Compound  Space group  Method  Result
Tl2CdGeTe4  I-42m  r2SCAN+rVV10  bulk modulus 27 GPa
Cd3BeSe4  P-43m  r2SCAN+rVV10  distance to the next valence band 0.00 eV
rhombohedral perovskite PrNiO3  -  r2SCAN+U  field gradient Vzz (Ni) -0.43 ×10²¹ V/m²; field gradient's asymmetry (Ni) 0.00; quadrupole coupling size (Ni) 1.69 MHz; highest NQR line (Ni) 0.843 MHz; field gradient Vzz (O) 11.3 ×10²¹ V/m²; field gradient's asymmetry (O) 0.04
KAuPSeS2  C2/m  r2SCAN+rVV10  hole mass (along b) 0.57 m_e; hole mass (at 9° from the normal to the bc plane) 1.0 m_e; hole mass (at 9° from c) 1.6 m_e
MoSi2-type Ti2Zn  I4/mmm  r2SCAN  reflectance (450 nm) 52 %; reflectance (550 nm) 58 %; reflectance (633 nm) 61 %; reflectance (650 nm) 60 %
La2NiRhO6  C2/m  r2SCAN+U  electrons per atom (filled shells, Rh 4d) 6.9; band centre from the Fermi level (filled shells, Rh 4d) -3.43 eV; electrons per atom (filled shells, O 2p) 4.9; band centre from the Fermi level (filled shells, O 2p) -3.30 eV
KHgPdCl6  C2  r2SCAN+rVV10  volume 27.8 Å³ per atom
Ca2YCu2  P4/mbm  r2SCAN  permittivity at 633 nm (ε1) -7.5; permittivity at 633 nm (ε2) 14